Relaxed structures from a DFT study of Mn on Ga's site next to interstitial H in GaN (P63mc)

They can include metastable forms and reference structures, such as a clean host or a free molecule. Learned potentials proposed many of the starting structures, and made any amorphous part.

A periodic cell (Ga149HMnN150, charge +2, net moment 3 μB), relaxed in DD-r2SCAN (18.4% exact exchange):
301
Lattice="15.8551 0 0 -7.9275 13.7309 0 0 0 15.4707" pbc="T T T"
Ga 6.346 1.833 0.003
Ga 9.508 1.833 0.003
Ga 3.2 1.856 0.026
Ga 12.654 1.856 0.026
Ga -1.623 4.59 0.026
Ga 1.621 4.59 0.026
Ga 4.768 4.584 0.004
Ga 7.927 4.579 0.001
Ga 11.086 4.584 0.004
Ga -3.176 7.326 0.002
Ga -0.001 7.328 0.006
Ga 3.175 7.326 0.002
Ga 6.343 7.322 0.001
Ga 9.511 7.322 0.001
Ga -4.757 10.064 0.002
Ga -1.584 10.07 0.002
Ga 1.583 10.07 0.002
Ga 4.756 10.064 0.003
Ga 7.927 10.055 0.004
Ga -6.35 12.778 0.026
Ga -3.168 12.813 0.006
Ga -0.001 12.814 0.002
Ga 3.166 12.813 0.006
Ga 6.348 12.778 0.026
H -0.001 1.831 1.175
N 6.34 1.831 1.943
N 9.514 1.831 1.943
N 4.75 4.574 1.945
N 7.927 4.577 1.943
N 11.104 4.574 1.945
N -3.171 7.322 1.943
N -0.001 7.321 1.946
N 3.17 7.322 1.943
N 6.341 7.323 1.943
N 9.513 7.323 1.943
N -4.758 10.071 1.943
N -1.586 10.069 1.943
N 1.585 10.069 1.943
N 4.757 10.071 1.943
N 7.927 10.076 1.945
N -3.174 12.817 1.946
N -0.001 12.816 1.943
N 3.172 12.817 1.946
N 3.163 1.828 1.951
N 12.691 1.828 1.951
N -1.58 4.572 1.951
N 1.579 4.572 1.951
N -6.344 12.823 1.951
N 6.342 12.823 1.951
N -0.001 1.831 2.181
Ga 4.767 0.912 2.588
Ga 7.927 0.914 2.58
Ga 11.086 0.912 2.588
Ga 3.174 3.664 2.599
Ga 6.344 3.663 2.581
Ga 9.51 3.663 2.581
Ga 12.68 3.664 2.599
Ga -1.589 6.42 2.588
Ga 1.587 6.42 2.588
Ga 4.758 6.409 2.581
Ga 7.927 6.408 2.58
Ga 11.096 6.409 2.581
Ga -3.17 9.155 2.58
Ga -0.001 9.158 2.581
Ga 3.169 9.155 2.58
Ga 6.341 9.152 2.581
Ga 9.513 9.152 2.581
Ga -4.748 11.892 2.588
Ga -1.583 11.898 2.581
Ga 1.582 11.898 2.581
Ga 4.747 11.892 2.588
Ga 7.927 11.896 2.599
Ga 1.632 0.888 2.651
Ga 14.222 0.888 2.651
Ga -0.001 3.716 2.651
N 4.755 0.917 4.527
N 7.927 0.915 4.521
N 11.099 0.917 4.527
N 3.168 3.66 4.535
N 6.341 3.662 4.522
N 9.512 3.662 4.522
N 12.686 3.66 4.535
N -1.587 6.406 4.527
N 1.586 6.406 4.527
N 4.756 6.408 4.522
N 7.927 6.408 4.522
N 11.098 6.408 4.522
N -3.171 9.154 4.521
N -0.001 9.154 4.522
N 3.17 9.154 4.521
N 6.341 9.154 4.522
N 9.512 9.154 4.522
N -4.759 11.9 4.527
N -1.586 11.9 4.522
N 1.585 11.9 4.522
N 4.757 11.9 4.527
N 7.927 11.903 4.535
N 1.593 0.911 4.569
N 14.261 0.911 4.569
N -0.001 3.671 4.569
Ga -0.001 1.831 5.188
Ga 3.182 1.833 5.183
Ga 6.345 1.832 5.158
Ga 9.508 1.832 5.158
Ga 12.672 1.833 5.183
Ga -1.594 4.586 5.183
Ga 1.592 4.586 5.183
Ga 4.762 4.58 5.16
Ga 7.927 4.578 5.157
Ga 11.092 4.58 5.16
Ga -3.175 7.326 5.158
Ga -0.001 7.327 5.159
Ga 3.174 7.326 5.158
Ga 6.343 7.322 5.157
Ga 9.511 7.322 5.157
Ga -4.756 10.065 5.158
Ga -1.586 10.07 5.157
Ga 1.585 10.07 5.157
Ga 4.755 10.065 5.158
Ga 7.927 10.063 5.16
Ga -6.339 12.805 5.183
Ga -3.168 12.814 5.16
Ga -0.001 12.815 5.157
Ga 3.167 12.814 5.16
Ga 6.337 12.805 5.183
N -0.001 1.831 7.13
N 3.173 1.831 7.122
N 6.343 1.832 7.101
N 9.511 1.832 7.101
N 12.68 1.831 7.122
N -1.588 4.58 7.122
N 1.587 4.58 7.122
N 4.759 4.579 7.101
N 7.927 4.578 7.1
N 11.094 4.579 7.101
N -3.173 7.324 7.101
N -0.001 7.325 7.101
N 3.172 7.324 7.101
N 6.342 7.323 7.101
N 9.512 7.323 7.101
N -4.757 10.067 7.101
N -1.586 10.069 7.101
N 1.585 10.069 7.101
N 4.756 10.067 7.101
N 7.927 10.065 7.101
N -6.341 12.813 7.122
N -3.17 12.815 7.101
N -0.001 12.816 7.101
N 3.169 12.815 7.101
N 6.34 12.813 7.122
Ga 1.589 0.913 7.745
Ga 4.766 0.911 7.734
Ga 7.927 0.914 7.734
Ga 11.087 0.911 7.734
Ga 14.264 0.913 7.745
Ga -0.001 3.667 7.745
Ga 3.18 3.667 7.735
Ga 6.345 3.662 7.734
Ga 9.509 3.662 7.734
Ga 12.674 3.667 7.735
Ga -1.588 6.419 7.734
Ga 1.586 6.419 7.734
Ga 4.758 6.41 7.734
Ga 7.927 6.408 7.733
Ga 11.096 6.41 7.734
Ga -3.171 9.155 7.734
Ga -0.001 9.157 7.734
Ga 3.169 9.155 7.734
Ga 6.34 9.151 7.734
Ga 9.513 9.151 7.734
Ga -4.748 11.893 7.734
Ga -1.583 11.899 7.734
Ga 1.582 11.899 7.734
Ga 4.747 11.893 7.734
Ga 7.927 11.889 7.735
N 1.587 0.914 9.707
N 4.764 0.911 9.679
N 7.927 0.914 9.679
N 11.089 0.911 9.679
N 14.267 0.914 9.707
N -0.001 3.664 9.707
N 3.179 3.667 9.679
N 6.343 3.661 9.68
N 9.511 3.661 9.68
N 12.675 3.667 9.679
N -1.587 6.417 9.679
N 1.585 6.417 9.679
N 4.756 6.409 9.68
N 7.927 6.408 9.679
N 11.098 6.409 9.68
N -3.17 9.155 9.679
N -0.001 9.156 9.68
N 3.169 9.155 9.679
N 6.34 9.153 9.68
N 9.514 9.153 9.68
N -4.749 11.895 9.679
N -1.585 11.899 9.68
N 1.583 11.899 9.68
N 4.748 11.895 9.679
N 7.927 11.89 9.679
Ga -0.001 1.831 10.291
Ga 3.194 1.839 10.287
Ga 6.348 1.832 10.31
Ga 9.506 1.832 10.31
Ga 12.66 1.839 10.287
Ga -1.605 4.593 10.287
Ga 1.604 4.593 10.287
Ga 4.766 4.583 10.311
Ga 7.927 4.579 10.311
Ga 11.087 4.583 10.311
Ga -3.176 7.328 10.31
Ga -0.001 7.331 10.31
Ga 3.175 7.328 10.31
Ga 6.343 7.322 10.311
Ga 9.511 7.322 10.311
Ga -4.755 10.063 10.31
Ga -1.585 10.07 10.311
Ga 1.584 10.07 10.311
Ga 4.754 10.063 10.31
Ga 7.927 10.057 10.311
Ga -6.338 12.791 10.287
Ga -3.165 12.812 10.31
Ga -0.001 12.815 10.311
Ga 3.164 12.812 10.31
Ga 6.337 12.791 10.287
N 3.198 1.842 12.24
N 12.656 1.842 12.24
N -1.61 4.595 12.24
N 1.608 4.595 12.24
N -6.339 12.786 12.24
N 6.338 12.786 12.24
N -0.001 1.831 12.335
N 6.346 1.833 12.259
N 9.508 1.833 12.259
N 4.76 4.579 12.259
N 7.927 4.578 12.258
N 11.094 4.579 12.259
N -3.176 7.326 12.259
N -0.001 7.323 12.26
N 3.174 7.326 12.259
N 6.342 7.323 12.258
N 9.511 7.323 12.258
N -4.757 10.064 12.259
N -1.586 10.069 12.258
N 1.585 10.069 12.258
N 4.755 10.064 12.259
N 7.927 10.065 12.259
N -3.172 12.816 12.26
N -0.001 12.816 12.258
N 3.171 12.816 12.26
Ga 1.666 0.869 12.767
Ga 14.188 0.869 12.767
Ga -0.001 3.755 12.767
Ga 4.777 0.912 12.887
Ga 7.927 0.913 12.889
Ga 11.076 0.912 12.887
Ga 3.185 3.67 12.883
Ga 6.347 3.664 12.89
Ga 9.507 3.664 12.89
Ga 12.669 3.67 12.883
Ga -1.593 6.428 12.887
Ga 1.592 6.428 12.887
Ga 4.76 6.412 12.89
Ga 7.927 6.408 12.89
Ga 11.094 6.412 12.89
Ga 6.34 9.148 12.89
Ga 9.513 9.148 12.89
Ga -3.17 9.155 12.889
Ga -0.001 9.159 12.89
Ga 3.168 9.155 12.889
Ga -4.743 11.884 12.887
Ga -1.582 11.898 12.89
Ga 1.581 11.898 12.89
Ga 4.742 11.884 12.887
Ga 7.927 11.883 12.883
Mn -0.001 1.831 14.674
N 1.566 0.926 14.78
N 4.74 0.917 14.836
N 7.927 0.914 14.836
N 11.113 0.917 14.836
N 14.287 0.926 14.78
N -0.001 3.64 14.78
N 3.164 3.658 14.835
N 6.339 3.66 14.836
N 9.514 3.66 14.836
N 12.69 3.658 14.835
N -1.579 6.394 14.836
N 1.578 6.394 14.836
N 4.753 6.407 14.836
N 7.927 6.408 14.836
N 11.101 6.407 14.836
N -3.17 9.155 14.836
N -0.001 9.151 14.836
N 3.169 9.155 14.836
N 6.341 9.157 14.836
N 9.513 9.157 14.836
N -4.766 11.913 14.836
N -1.589 11.902 14.836
N 1.588 11.902 14.836
N 4.765 11.913 14.836
N 7.927 11.907 14.835

A periodic cell (Ga149HMnN150, charge +1, net moment 4 μB), relaxed in DD-r2SCAN (18.4% exact exchange):
301
Lattice="15.8551 0 0 -7.9275 13.7309 0 0 0 15.4707" pbc="T T T"
Ga 3.181 1.821 0.006
Ga 6.347 1.829 0.001
Ga 9.518 1.833 0.001
Ga 12.696 1.852 0.01
Ga -1.621 4.619 0.008
Ga 1.582 4.591 0.006
Ga 4.748 4.573 -0.001
Ga 7.92 4.576 0
Ga 11.087 4.582 0.002
Ga -3.183 7.335 0.002
Ga -0.005 7.333 0
Ga 3.172 7.329 0.001
Ga 6.337 7.318 0
Ga 9.505 7.319 0
Ga -4.753 10.054 0.002
Ga -1.584 10.071 -0.001
Ga 1.588 10.075 0.001
Ga 4.761 10.073 0.001
Ga 7.925 10.057 0.002
Ga -6.323 12.764 0.008
Ga -3.165 12.807 0
Ga 0.006 12.816 0.001
Ga 3.179 12.821 0.004
Ga 6.365 12.816 0.01
H -0.109 1.768 1.189
N 3.161 1.823 1.944
N 6.34 1.829 1.943
N 9.512 1.832 1.944
N -1.59 4.581 1.948
N 1.573 4.573 1.944
N 4.745 4.571 1.943
N 7.922 4.575 1.944
N 11.097 4.575 1.947
N -3.177 7.324 1.946
N -0.003 7.324 1.945
N 3.168 7.323 1.943
N 6.337 7.32 1.944
N 9.508 7.321 1.944
N -4.759 10.064 1.946
N -1.587 10.069 1.943
N 1.586 10.071 1.944
N 4.757 10.069 1.944
N 7.925 10.07 1.946
N -6.341 12.81 1.948
N -3.173 12.813 1.945
N 0.001 12.816 1.944
N 3.174 12.818 1.948
N 12.69 1.83 1.953
N 6.344 12.822 1.953
N -0.013 1.824 2.189
Ga 1.628 0.879 2.633
Ga 4.762 0.911 2.581
Ga 7.927 0.914 2.579
Ga 11.09 0.916 2.583
Ga -0.01 3.717 2.633
Ga 3.164 3.658 2.585
Ga 6.337 3.66 2.578
Ga 9.508 3.662 2.58
Ga 12.678 3.665 2.592
Ga -1.593 6.42 2.585
Ga 1.584 6.416 2.581
Ga 4.753 6.405 2.578
Ga 7.923 6.406 2.579
Ga 11.093 6.408 2.58
Ga 6.34 9.15 2.58
Ga 9.51 9.15 2.58
Ga -3.171 9.154 2.581
Ga 0 9.158 2.578
Ga 3.169 9.155 2.579
Ga -4.75 11.889 2.585
Ga -1.583 11.899 2.578
Ga 1.586 11.901 2.579
Ga 4.753 11.893 2.583
Ga 7.927 11.894 2.592
Ga 14.207 0.88 2.664
N 4.754 0.915 4.523
N 7.926 0.915 4.522
N 11.097 0.917 4.527
N 3.164 3.658 4.527
N 6.338 3.661 4.521
N 9.51 3.661 4.523
N 12.683 3.66 4.534
N -1.588 6.408 4.527
N 1.584 6.406 4.523
N 4.753 6.406 4.521
N 7.924 6.406 4.522
N 11.096 6.408 4.523
N -3.171 9.154 4.523
N 0 9.155 4.521
N 3.169 9.154 4.522
N 6.34 9.152 4.523
N 9.511 9.152 4.523
N -4.758 11.898 4.527
N -1.585 11.9 4.521
N 1.586 11.901 4.523
N 4.757 11.899 4.527
N 7.925 11.901 4.534
N 1.59 0.909 4.558
N 14.255 0.907 4.58
N -0.004 3.669 4.558
Ga -0.002 1.83 5.181
Ga 3.177 1.831 5.175
Ga 6.343 1.831 5.156
Ga 9.508 1.831 5.158
Ga 12.669 1.834 5.185
Ga -1.595 4.584 5.177
Ga 1.588 4.583 5.175
Ga 4.756 4.577 5.155
Ga 7.924 4.577 5.156
Ga 11.092 4.579 5.158
Ga -3.176 7.325 5.157
Ga -0.001 7.327 5.156
Ga 3.171 7.324 5.156
Ga 6.34 7.321 5.156
Ga 9.509 7.321 5.157
Ga -4.758 10.065 5.157
Ga -1.586 10.07 5.156
Ga 1.585 10.07 5.157
Ga 4.754 10.066 5.158
Ga 7.926 10.063 5.158
Ga -6.341 12.805 5.177
Ga -3.169 12.813 5.156
Ga 0 12.815 5.157
Ga 3.169 12.815 5.159
Ga 6.337 12.802 5.185
N 0 1.831 7.123
N 3.172 1.83 7.115
N 6.343 1.831 7.099
N 9.512 1.831 7.102
N 12.681 1.831 7.124
N -1.588 4.579 7.118
N 1.585 4.579 7.115
N 4.757 4.578 7.099
N 7.925 4.576 7.101
N 11.093 4.578 7.101
N -3.175 7.324 7.1
N -0.001 7.326 7.099
N 3.171 7.324 7.099
N 6.34 7.322 7.101
N 9.51 7.322 7.101
N -4.758 10.066 7.1
N -1.586 10.07 7.1
N 1.586 10.07 7.101
N 4.756 10.069 7.102
N 7.926 10.065 7.101
N -6.342 12.812 7.118
N -3.169 12.814 7.099
N 0.001 12.816 7.101
N 3.17 12.816 7.103
N 6.341 12.813 7.124
Ga 1.587 0.913 7.745
Ga 4.764 0.911 7.733
Ga 7.927 0.915 7.734
Ga 11.091 0.913 7.74
Ga 14.269 0.915 7.749
Ga -0.001 3.665 7.745
Ga 3.176 3.665 7.734
Ga 6.342 3.661 7.734
Ga 9.509 3.662 7.735
Ga 12.674 3.667 7.737
Ga -1.588 6.418 7.732
Ga 1.585 6.417 7.733
Ga 4.756 6.408 7.734
Ga 7.925 6.407 7.734
Ga 11.095 6.409 7.734
Ga -3.171 9.155 7.733
Ga 0 9.157 7.734
Ga 3.17 9.155 7.734
Ga 6.34 9.151 7.735
Ga 9.512 9.151 7.734
Ga -4.749 11.894 7.732
Ga -1.583 11.899 7.734
Ga 1.584 11.9 7.735
Ga 4.75 11.896 7.74
Ga 7.927 11.89 7.737
N 1.587 0.914 9.701
N 4.765 0.911 9.676
N 7.93 0.915 9.679
N 11.095 0.914 9.683
N 14.275 0.919 9.705
N -0.001 3.664 9.701
N 3.176 3.665 9.675
N 6.341 3.661 9.679
N 9.51 3.661 9.68
N 12.675 3.666 9.678
N -1.587 6.42 9.674
N 1.585 6.418 9.676
N 4.755 6.408 9.679
N 7.925 6.407 9.679
N 11.096 6.409 9.679
N -3.17 9.155 9.677
N 0.001 9.158 9.679
N 3.171 9.157 9.679
N 6.34 9.152 9.68
N 9.513 9.152 9.679
N -4.747 11.894 9.674
N -1.582 11.9 9.679
N 1.587 11.901 9.681
N 4.753 11.899 9.683
N 7.926 11.891 9.678
Ga 0.007 1.835 10.32
Ga 3.19 1.836 10.292
Ga 6.348 1.831 10.311
Ga 9.511 1.832 10.314
Ga 12.673 1.838 10.301
Ga -1.604 4.594 10.288
Ga 1.599 4.592 10.292
Ga 4.761 4.58 10.312
Ga 7.925 4.577 10.312
Ga 11.089 4.582 10.313
Ga -3.176 7.328 10.31
Ga -0.001 7.33 10.311
Ga 3.173 7.329 10.311
Ga 6.341 7.322 10.312
Ga 9.51 7.322 10.312
Ga -4.755 10.063 10.31
Ga -1.585 10.07 10.311
Ga 1.586 10.072 10.313
Ga 4.756 10.067 10.314
Ga 7.927 10.06 10.313
Ga -6.337 12.792 10.288
Ga -3.166 12.812 10.311
Ga 0.002 12.816 10.313
Ga 3.169 12.815 10.316
Ga 6.342 12.803 10.301
N 3.2 1.837 12.236
N 12.673 1.842 12.248
N -1.618 4.606 12.229
N 1.605 4.6 12.236
N -6.334 12.773 12.229
N 6.346 12.801 12.248
N 0.019 1.842 12.332
N 6.35 1.831 12.257
N 9.514 1.833 12.26
N 4.755 4.577 12.259
N 7.924 4.576 12.258
N 11.091 4.58 12.259
N -3.18 7.329 12.254
N -0.002 7.327 12.258
N 3.175 7.331 12.257
N 6.339 7.321 12.258
N 9.508 7.321 12.257
N -4.756 10.059 12.254
N -1.585 10.07 12.257
N 1.588 10.073 12.258
N 4.758 10.07 12.26
N 7.926 10.062 12.259
N -3.169 12.813 12.258
N 0.004 12.816 12.258
N 3.176 12.819 12.263
Ga 1.671 0.851 12.8
Ga 14.221 0.888 12.827
Ga -0.013 3.768 12.8
Ga 4.777 0.911 12.889
Ga 7.932 0.915 12.892
Ga 11.092 0.917 12.894
Ga 3.174 3.664 12.884
Ga 6.342 3.661 12.891
Ga 9.507 3.664 12.893
Ga 12.673 3.672 12.889
Ga -1.598 6.432 12.89
Ga 1.591 6.428 12.889
Ga 4.756 6.408 12.891
Ga 7.924 6.406 12.891
Ga 11.093 6.411 12.892
Ga 6.341 9.149 12.893
Ga 9.513 9.148 12.892
Ga -3.17 9.155 12.89
Ga 0.002 9.161 12.891
Ga 3.172 9.159 12.892
Ga -4.742 11.878 12.89
Ga -1.579 11.899 12.891
Ga 1.588 11.902 12.893
Ga 4.754 11.894 12.894
Ga 7.931 11.886 12.889
N 1.644 0.82 14.768
N 4.758 0.911 14.836
N 7.933 0.916 14.837
N 11.119 0.924 14.841
N 14.286 0.925 14.805
Mn 0.087 1.881 14.753
N 3.147 3.648 14.834
N 6.333 3.658 14.837
N 9.508 3.662 14.838
N 12.68 3.671 14.836
N -0.054 3.76 14.768
N -1.599 6.434 14.835
N 1.582 6.412 14.836
N 4.749 6.402 14.837
N 7.921 6.405 14.836
N 11.094 6.409 14.837
N 9.512 9.15 14.837
N -3.168 9.156 14.835
N 0.004 9.16 14.836
N 3.174 9.159 14.837
N 6.339 9.15 14.838
N -4.741 11.876 14.835
N -1.579 11.901 14.836
N 1.596 11.906 14.838
N 4.773 11.914 14.841
N 7.934 11.893 14.836

A periodic cell (Ga149HMnN150, net moment 5 μB), relaxed in DD-r2SCAN (18.4% exact exchange):
301
Lattice="15.8551 0 0 -7.9275 13.7309 0 0 0 15.4707" pbc="T T T"
Ga 6.351 1.833 0.001
Ga 9.502 1.833 0.001
Ga 4.755 4.577 -0.002
Ga 7.927 4.58 0
Ga 11.098 4.577 -0.002
Ga -3.179 7.331 0.001
Ga 3.177 7.331 0.001
Ga 6.343 7.322 0
Ga 9.51 7.322 0
Ga -4.754 10.06 0.001
Ga -1.586 10.069 -0.002
Ga 1.585 10.069 -0.002
Ga 4.753 10.06 0.001
Ga 7.927 10.07 -0.002
Ga -0.001 12.816 -0.002
H -0.001 1.83 1.195
N 3.173 1.83 1.949
N 6.345 1.833 1.947
N 9.509 1.833 1.947
N 12.681 1.83 1.949
N -1.587 4.58 1.949
N 1.585 4.58 1.949
N 4.754 4.576 1.946
N 7.927 4.578 1.945
N 11.099 4.576 1.946
N -3.176 7.325 1.947
N -0.001 7.323 1.945
N 3.174 7.325 1.947
N 6.342 7.323 1.945
N 9.511 7.323 1.945
N -4.758 10.065 1.947
N -1.587 10.069 1.944
N 1.585 10.069 1.944
N 4.756 10.065 1.947
N 7.927 10.071 1.946
N -6.341 12.814 1.949
N -3.172 12.816 1.945
N -0.001 12.816 1.944
N 3.17 12.816 1.945
N 6.339 12.814 1.949
N -0.001 1.831 2.201
Ga 1.64 0.884 2.632
Ga 4.764 0.915 2.578
Ga 7.927 0.915 2.58
Ga 11.089 0.915 2.578
Ga 14.214 0.884 2.632
Ga -0.001 3.725 2.632
Ga 3.17 3.661 2.582
Ga 6.342 3.663 2.578
Ga 9.512 3.663 2.578
Ga 12.684 3.661 2.582
Ga -1.59 6.415 2.578
Ga 1.589 6.415 2.578
Ga 4.757 6.408 2.578
Ga 7.927 6.408 2.579
Ga 11.096 6.408 2.578
Ga -3.171 9.154 2.58
Ga -0.001 9.155 2.576
Ga 3.17 9.154 2.58
Ga 6.342 9.153 2.578
Ga 9.511 9.153 2.578
Ga -4.753 11.893 2.578
Ga -1.586 11.9 2.576
Ga 1.584 11.9 2.576
Ga 4.752 11.893 2.578
Ga 7.927 11.901 2.582
N 4.757 0.916 4.525
N 7.927 0.914 4.524
N 11.096 0.916 4.525
N 3.169 3.661 4.53
N 6.342 3.662 4.523
N 9.512 3.662 4.523
N 12.685 3.661 4.53
N -1.587 6.409 4.525
N 1.586 6.409 4.525
N 4.757 6.408 4.523
N 7.927 6.408 4.523
N 11.097 6.408 4.523
N -3.171 9.155 4.524
N -0.001 9.155 4.521
N 3.169 9.155 4.524
N 6.341 9.153 4.523
N 9.512 9.153 4.523
N -4.757 11.899 4.525
N -1.586 11.9 4.521
N 1.584 11.9 4.521
N 4.755 11.899 4.525
N 7.927 11.902 4.53
N 1.596 0.909 4.561
N 14.258 0.909 4.561
N -0.001 3.674 4.561
Ga -0.001 1.831 5.171
Ga 3.18 1.833 5.174
Ga 6.344 1.832 5.156
Ga 9.51 1.832 5.156
Ga 12.674 1.833 5.174
Ga -1.593 4.584 5.174
Ga 1.591 4.584 5.174
Ga 4.758 4.578 5.156
Ga 7.927 4.578 5.157
Ga 11.095 4.578 5.156
Ga -3.174 7.325 5.156
Ga -0.001 7.325 5.155
Ga 3.172 7.325 5.156
Ga 6.342 7.323 5.157
Ga 9.512 7.323 5.157
Ga -4.757 10.067 5.156
Ga -1.586 10.07 5.156
Ga 1.584 10.07 5.156
Ga 4.755 10.067 5.156
Ga 7.927 10.067 5.156
Ga -6.34 12.807 5.174
Ga -3.17 12.814 5.155
Ga -0.001 12.815 5.156
Ga 3.168 12.814 5.155
Ga 6.338 12.807 5.174
N -0.001 1.831 7.114
N 3.173 1.831 7.115
N 6.343 1.832 7.1
N 9.511 1.832 7.1
N 12.681 1.831 7.115
N -1.588 4.579 7.115
N 1.586 4.579 7.115
N 4.759 4.579 7.099
N 7.927 4.578 7.101
N 11.095 4.579 7.099
N -3.173 7.324 7.1
N -0.001 7.326 7.099
N 3.172 7.324 7.1
N 6.342 7.323 7.101
N 9.512 7.323 7.101
N -4.757 10.068 7.1
N -1.586 10.07 7.101
N 1.584 10.07 7.101
N 4.756 10.068 7.1
N 7.927 10.066 7.099
N -6.342 12.813 7.115
N -3.17 12.814 7.099
N -0.001 12.815 7.101
N 3.168 12.814 7.099
N 6.34 12.813 7.115
Ga 1.584 0.916 7.745
Ga 4.762 0.912 7.735
Ga 7.927 0.915 7.734
Ga 11.092 0.912 7.735
Ga 14.269 0.916 7.745
Ga -0.001 3.661 7.745
Ga 3.177 3.665 7.735
Ga 6.343 3.662 7.735
Ga 9.511 3.662 7.735
Ga 12.677 3.665 7.735
Ga -1.587 6.415 7.734
Ga 1.585 6.415 7.734
Ga 4.757 6.409 7.735
Ga 7.927 6.408 7.735
Ga 11.097 6.409 7.735
Ga -3.171 9.154 7.734
Ga -0.001 9.155 7.735
Ga 3.17 9.154 7.734
Ga 6.341 9.153 7.735
Ga 9.512 9.153 7.735
Ga -4.752 11.896 7.735
Ga -1.585 11.9 7.735
Ga 1.584 11.9 7.735
Ga 4.75 11.896 7.735
Ga 7.927 11.893 7.735
N 1.583 0.916 9.695
N 4.763 0.912 9.675
N 7.927 0.914 9.678
N 11.091 0.912 9.675
N 14.27 0.916 9.695
N -0.001 3.66 9.695
N 3.177 3.666 9.673
N 6.342 3.662 9.679
N 9.511 3.662 9.679
N 12.676 3.666 9.673
N -1.586 6.416 9.675
N 1.585 6.416 9.675
N 4.756 6.409 9.679
N 7.927 6.408 9.679
N 11.097 6.409 9.679
N -3.171 9.155 9.677
N -0.001 9.155 9.68
N 3.169 9.155 9.677
N 6.341 9.153 9.679
N 9.513 9.153 9.679
N -4.75 11.896 9.675
N -1.585 11.9 9.68
N 1.584 11.9 9.68
N 4.749 11.896 9.675
N 7.927 11.892 9.673
Ga -0.001 1.831 10.34
Ga 3.184 1.836 10.297
Ga 6.344 1.831 10.313
Ga 9.509 1.831 10.313
Ga 12.67 1.836 10.297
Ga -1.597 4.586 10.297
Ga 1.596 4.586 10.297
Ga 4.76 4.58 10.315
Ga 7.927 4.577 10.314
Ga 11.093 4.58 10.315
Ga -3.174 7.326 10.313
Ga -0.001 7.326 10.315
Ga 3.172 7.326 10.313
Ga 6.342 7.323 10.314
Ga 9.512 7.323 10.314
Ga -4.756 10.067 10.313
Ga -1.586 10.069 10.314
Ga 1.585 10.07 10.314
Ga 4.755 10.067 10.313
Ga 7.927 10.064 10.315
Ga -6.34 12.801 10.297
Ga -3.17 12.814 10.315
Ga -0.001 12.815 10.314
Ga 3.168 12.814 10.315
Ga 6.339 12.801 10.297
N 3.2 1.842 12.233
N 12.653 1.842 12.233
N -1.611 4.598 12.233
N 1.609 4.598 12.233
N -6.337 12.784 12.233
N 6.336 12.784 12.233
N -0.001 1.831 12.323
N 6.348 1.834 12.255
N 9.506 1.834 12.255
N 4.76 4.58 12.259
N 7.927 4.578 12.258
N 11.093 4.58 12.259
N -3.177 7.328 12.255
N -0.001 7.324 12.26
N 3.176 7.328 12.255
N 6.342 7.323 12.258
N 9.511 7.323 12.258
N -4.756 10.062 12.255
N -1.586 10.069 12.258
N 1.585 10.069 12.258
N 4.755 10.062 12.255
N 7.927 10.064 12.259
N -3.171 12.815 12.26
N -0.001 12.816 12.258
N 3.17 12.815 12.26
Ga 1.664 0.87 12.843
Ga 14.19 0.87 12.843
Ga -0.001 3.753 12.843
Ga 4.771 0.916 12.896
Ga 7.927 0.916 12.893
Ga 11.083 0.916 12.896
Ga 3.175 3.664 12.891
Ga 6.343 3.663 12.893
Ga 9.51 3.663 12.893
Ga 12.679 3.664 12.891
Ga -1.594 6.421 12.896
Ga 1.593 6.421 12.896
Ga 4.758 6.409 12.893
Ga 7.927 6.408 12.892
Ga 11.096 6.409 12.893
Ga -3.172 9.154 12.893
Ga -0.001 9.156 12.894
Ga 3.17 9.154 12.893
Ga 6.341 9.152 12.893
Ga 9.513 9.152 12.893
Ga -4.75 11.887 12.896
Ga -1.585 11.899 12.894
Ga 1.583 11.899 12.894
Ga 4.749 11.887 12.896
Ga 7.927 11.895 12.891
N 1.728 0.833 14.773
N 14.126 0.833 14.773
N 4.786 0.916 14.838
N 7.927 0.915 14.837
N 11.068 0.916 14.838
Mn -0.001 1.831 14.779
N 3.17 3.662 14.836
N 6.343 3.664 14.838
N 9.51 3.664 14.838
N 12.683 3.662 14.836
N -0.001 3.827 14.773
N -1.601 6.434 14.838
N 1.6 6.434 14.838
N 4.759 6.409 14.838
N 7.927 6.408 14.836
N 11.095 6.409 14.838
N -3.171 9.154 14.837
N -0.001 9.157 14.837
N 3.17 9.154 14.837
N 6.342 9.151 14.838
N 9.511 9.151 14.838
N -4.743 11.874 14.838
N -1.583 11.899 14.837
N 1.582 11.899 14.837
N 4.741 11.874 14.838
N 7.927 11.9 14.836
Ga 3.188 1.823 15.465
Ga 12.666 1.823 15.465
Ga -1.588 4.596 15.465
Ga 1.586 4.596 15.465
Ga -0.001 7.325 15.466
Ga -6.327 12.805 15.465
Ga -3.17 12.815 15.466
Ga 3.169 12.815 15.466
Ga 6.326 12.805 15.465
